Task: estimate the r2SCAN result for NbPtGa (space group F-43m) (+1% uniaxial strain along [001]).
Answer: density 10.83 g/cm³, mean distance to the nearest neighbour 2.612 Å, shortest distance from Ga to its first shell of neighbours 2.612 Å, longest distance from Ga to its first shell of neighbours 2.612 Å and mean transverse strain -0.369 %